DFT results

Compound; Space group; System; Method; Remark; Result
dried non-crystalline SiO2 with strained, surface-exposed Si and free OH at an areal density of 1.4 nm⁻²; -; "surface O atom (bonded to Si, and to Si of the adsorbate; 0.8 Å below the adsorbate-free surface's top heavy atom) beside reacted Si2H6 (split into H5Si2 (on O) and H (on Si)), areal coverage of 0.69 per square nanometer"; r²SCAN on r²SCAN+rVV10 geometries; "one small patch, and a learned potential made the glass; the surface is metastable, as it has a lower form; other products may be lower"; "Bader charge on O in the ground state -1.63 e; Bader charge on O in the core-hole state, including the charge of the hole -0.92 e"
monoclinic hafnium oxide; P2_1/c; N–H defect pair (N_O–H_i), net charge +2, at the O lattice position having 3 Hf atoms 2.04 to 2.14 Å away; r2SCAN; -; "QTAIM charge of a single O atom 4.2 Å away from the defect centre -1.34 e; QTAIM charge of a single O atom 4.7 Å away from the defect centre -1.33 e; QTAIM charge of a single O atom 4.9 Å away from the defect centre -1.33 e"